Simulation summary

Calculations on Sc2GeTe4 [P2/m] with the Wannier-Mott model (on r2SCAN's masses and permittivity) (remark: by the Wannier-Mott model) yield a calculated exciton binding energy included in the optical gap of 0.01 eV.
With r²SCAN, we obtain for Th2Fe17 [R-3m] a bulk modulus of 139 GPa.
With r2SCAN+rVV10, we obtain for SnRb2As2O6 [R-3m, No. 166] a quadrupolar splitting (QS) of tin-119 of 0.04 mm/s.
Calculations on LaCa7N3 [P3m1, No. 156] with optB86b-vdW yield a magnetic moment per atom of 0.0 Bohr magnetons per atom.
With Boltzmann equation in r2SCAN, we obtain for K2ZnS2 [Ibam] a proportion of κ_L due to wave-like phonon tunnelling at 300 K (Boltzmann equation, r2SCAN) of 9.71 %, a ratio of κ_L in the most conductive direction to that in the least conductive at 300 K (Boltzmann transport, r²SCAN) of 1.92, a minimum principal component of κ_ph(300 K) from the BTE at the r²SCAN level of 1.21 W/mK, a mean relative phonon linewidth at 300 K (BTE, r2SCAN) of 3.27 %, a direction-averaged lattice contribution to the thermal conductivity at 300 K from Boltzmann transport theory at the r2SCAN level of 1.71 W/mK and a r²SCAN κ_l,avg at T = 300 K and grain size d = 20 nm of 0.995 W/mK.
With r²SCAN, we obtain for CdCuAgSiS4 [I-4, No. 82] a formation energy of -0.6 eV/atom.
Calculations on ordered Mg0.2Zn0.8O [P3m1, No. 156] with TASK yield a calculated offset of the lowest direct gap above the band gap from the TASK meta-GGA of 0.00 eV.
Calculations on the (11-1) Ga2CuAgTe2S2 surface [C2, No. 5] with r2SCAN+rVV10 yield a surface energy of 0.5 J m-2.
With r2SCAN, for the best-conducting or the mean polarisation, we obtain for MoTi [Cmmm, No. 65] (remark: above a zero of ε1 at 3.28 eV that is too damped to count) a lowest plasmon energy ħω_p (highest-conductivity or averaged polarization) of 10.73 eV.
Calculations on tetragonal InAgS2 with derived from AMSET without the carriers' screening of phonons (r2SCAN's bands fitted to HSE06's, with spin-orbit coupling), and from the phonons' Boltzmann equation (r2SCAN) yield a figure of merit zT at 600 K and optimal hole doping, with κ_l scaled from its 300 K value of 0.79.
With r2SCAN for the defects, against the other code's G0W0 band edges, we obtain for La2MgGeO6 [R-3] a p-type limit of E_F − E_V(G0W0) of 1.69 eV and a depth of the n-type pinning level below the G₀W₀ quasiparticle CBM of 3.03 eV.
With r2SCAN, for the best-conducting or the mean polarisation, we obtain for Ti6N [P-31m, No. 162] (remark: above a zero of ε1 at 0.21 eV that is too damped to count) a lowest plasmon energy ħω_p (highest-conductivity or averaged polarization) of 16.61 eV.
Calculations on SiTeS [P21/c] with r2SCAN+rVV10 yield a κ-weighted median phonon MFP (r2SCAN, BTE, 300 K) of 22.3 nm and a four-phonon contribution to the total scattering rate of heat-carrying phonons at 300 K (BTE, r2SCAN) of 16.2 %.
Calculations on Nb3KO8 [P2_1/c, No. 14] with HSE yield a calculated lowest direct bandgap of 4.55 eV.
With a photodiode's simulation (drift-diffusion, with HSE06's gap and AMSET on r2SCAN's bands), we obtain for K2NaCl3 [P-3m1] (remark: for evenly absorbed light, since the calculation absorbs none) a J_sat of 41.7 A/cm².
Calculations on Rh [Pm-3m] with r²SCAN yield an inverse absorption coefficient α⁻¹ at 30.4 nm from time-dependent density functional theory of 13.5 nm, an inverse absorption coefficient α⁻¹ at 58.4 nm from time-dependent density functional theory of 6.4 nm, a TDDFT reflectance at 30.4 nm of 2.52 % and a TDDFT reflectance at 58.4 nm of 11.0 %.